U2RuC2 (I4/mmm) / DFT (r2SCAN) / ρ 13.41 g/cm3 / cohesive energy per atom 6.82 eV per atom / total density of states (TDOS) at EF 0.52 per eV per atom